Calculated properties

## pristine TiN(100), reaction [C6H6N]* + TiBr4 → Br* + [C6H6N]TiBr3 at a full inhibitor layer of aniline (bound by aniline → C6H6N* + ½ H2; 4.5 per nm²), slab cell with a surface area of 1.78 nm²
r2SCAN+rVV10 results
remark: not checked against measurements
transition-state energy (relative to the separated reactants): 1.44 eV
activation barrier (from the adsorbed state): 1.91 eV

## a-HfO2 with an OH site density of 6.7 sites/nm², reaction O-H* + GaCl3 → O-GaCl2* + HCl at a full inhibitor layer of aniline (bound by aniline + OH* → C6H6N* + H2O; 4.2 per nm²), slab cell with a surface area of 1.19 nm²
optB88-vdW//r2SCAN+rVV10 results
remark: not checked against measurements; one patch of a glass that a learned potential made
transition-state energy (relative to the separated reactants): 0.42 eV
activation barrier (from the adsorbed state): 1.50 eV
shift of the transition-state energy by the inhibitor (inhibited less uninhibited surface, each at its best site): 1.51 eV
reaction energy (from the separated reactants to the adsorbed products): 0.36 eV
reaction energy (from the separated reactants to the separated products): -0.19 eV

## (2×1) oxygen-covered W(110) surface (½ ML in threefold sites), reaction MoCl5 → MoCl4* + Cl* at a full inhibitor layer of (dimethylamino)trimethylsilane (bound by SiMe3(NMe2) → SiC3H9* + C2H6N*; 1.2 per nm²), slab cell with a surface area of 1.70 nm²
rev-vdW-DF2//r2SCAN+rVV10 results
remark: not checked against measurements
transition-state energy (relative to the separated reactants): -0.98 eV

## bare (111) face of copper, reaction C6H5S* + H2O → PhSH + OH* at a full inhibitor layer of benzenethiol (bound by PhSH → C6H5S* + ½ H2; 5.4 per nm²), slab cell with a surface area of 1.48 nm²
optB88-vdW//r2SCAN+rVV10 results
remark: r2SCAN+rVV10 missed its lab check on layers' densities and losses
transition-state energy (relative to the separated reactants): 0.69 eV
reaction energy (from the separated reactants to the adsorbed products): 0.50 eV
reaction energy (from the separated reactants to the separated products): 0.92 eV
desorption energy of the gaseous product: 0.41 eV